Computed values

the Σ11 (441)/(-2-25)[1-10] asymmetric tilt grain boundary in bcc W / PBEsol+SOC + Landauer transport (remark: the same calculation in r2SCAN missed its lab check) / specific resistance 1.97 fΩ m² / mean electron reflection probability (incident from the (441) grain) 59.8 % / mean electron reflection probability (incident from the (-2-25) grain) 61.1 % / Landauer conductance per area 0.3072 ×10¹⁵ S/m²
the gas-phase dissociative ionization e⁻ + SeMe2 → SeMe + CH3⁺ + 2 e⁻ / r2SCAN-D4//ωB97X-D3(BJ) (remark: not checked against measurements) / thermochemical threshold energy at 0 K 12.59 eV